Computed values

PBEsol run on orthorhombic Sn₃GeO₈ (C222), neutral vacant Sn site (site 1 of 2), 36-atom host supercell finished: M_tot per cell = 4 μ_B, highest spin magnetic moment among all atomic sites = 0.572 μ_B
LAK run on cubic WV₄Ti (F4̄3m), Nb-on-W substitution, site fraction 1/4 (remark: doubtful: it includes the strain energy of another functional's geometry) finished: substitutional energy = 0.26 eV
r2SCAN run on monoclinic VTi₁₀Sb₅ (C2), neutral vacant Ti site (6-fold site), 32-atom host supercell finished: average DOS within approximately ±0.4 eV of the Fermi level = 0.908 states/eV per atom
TASK run on monoclinic AlGaIn₂Se₆ (C2/c), (001) surface plane, 10.5 Å slab finished: ionisation energy = 6.30 eV
LDA run on rhombohedral AlCrF₆ (R3̄), (112̄0) surface plane, 12.4 Å slab finished: net magnetization = 0.38 μB per atom
rev-vdW-DF2 run on rock-salt InN (Fm3̄m), Cd-on-In substitution, site fraction 1/16 finished: calculated gap between the highest occupied and lowest unoccupied levels = 0.000 eV
LDA run on tetragonal InScSr (P4/nmm), (100) surface plane, 4.9 Å slab finished: electron affinity (EA) = 1.66 eV
vdW-DF-C09 run on orthorhombic Ni₂LaGeN (Cmcm), (100) surface plane, 3.7 Å slab finished: work function φ = 2.97 eV
PBEsol run on Pd2AgCu3, (101) film, about 8 Å thick ({310} on the underlying cubic axes), with Au for the outermost Cu finished: work function φ = 4.86 eV
LDA run on trigonal InBaTeO₆ (P312), (112̄0) surface plane, 8.2 Å slab finished: average DOS within approximately ±0.2 eV of the Fermi level = 1.077 states/eV per atom
PBEsol+DMFT run on cubic Ni₇Rh (Fm3̄m) finished: long-time d-shell moment in the paramagnet (maximum over sites) = 0.402 μ_B, largest equal-time local magnetic moment of any d shell = 1.229 μ_B
HSE06 run on orthorhombic In₈CoY₂ (Cmmm), Lu-on-Y substitution, site fraction 1/6 finished: substitutional energy = 0.44 eV
PBEsol run on monoclinic SnGe₃ (P2/m) finished: heat of formation = 0.05 eV atom⁻¹
PET-OMAD-S (machine-learned potential) run on tetragonal BiIn₃Ba (I4mm) finished: cell volume per atom = 32.3 Å³/atom
optB88-vdW run on Rh3GeBi2 (Cmc21), (010) surface, 10.1 Å film (remark: doubtful: it includes the strain energy of another functional's geometry) finished: surface formation energy = 0.99 J m⁻²
PBEsol run on triclinic CaCO₃ (P1̄), (001) surface plane, 6.2 Å slab finished: electron affinity (EA) = 1.42 eV
SevenNet-0 (machine-learned potential) run on rhombohedral KRb₄H₅ (R3̄m) finished: elastic stiffness c44 = 7.39 GPa, ν_VRH = 0.299, polycrystalline longitudinal sound velocity = 3.176 km s⁻¹, transverse wave speed cT in a polycrystalline solid = 1.701 km s⁻¹, Debye temperature from elastic constants = 188.2 K
PET-OMat-S (machine-learned potential) run on rhombohedral Cd₃MgSTe₃ (R3m), (112̄0) surface plane, 11.2 Å slab finished: surface formation energy = 0.20 J m⁻²
AM05 run on BaCa2Mg2In2 (R-3m), (11-20) surface, 10.2 Å film (remark: doubtful: it includes the strain energy of another functional's geometry) finished: surface formation energy = 0.76 J m⁻²
HISS run on monoclinic SnSrS₂ (P2₁/m), (110) surface plane, 8.8 Å slab finished: ionisation energy = 4.01 eV
PBEsol run on monoclinic VHfO₄ (C2/m), (100) surface plane, 18.1 Å slab finished: surface formation energy = 1.02 J m⁻²
PBEsol run on trigonal TiTa₂SiC₄ (P3m1), Sc-on-Ta substitution (site 1 of 2), site fraction 1/8 finished: average DOS within approximately ±0.4 eV of the Fermi level = 0.304 states/eV per atom
AM05 run on orthorhombic AlInZr₂ (Pmmm), (110) surface plane, 5.0 Å slab finished: surface formation energy = 1.64 J m⁻²
PET-OMat-S (machine-learned potential) run on rhombohedral Pu₂LaB₆C₃ (R3̄m) (remark: not the ground state) finished: Debye temperature from elastic constants = 519.7 K